A neutral Al vacancy (site 1 of 2) in Ga2AlAs3 [P1] (24-atom cell, from the pure elements) was studied in PET-OMAD-S+D3(BJ) (machine-learned potential), where its defect formation energy equals 3.4 eV. Fe5Mn3 [Im-3m] was studied in PBEsol, where its cell parameter a equals 5.557 Å.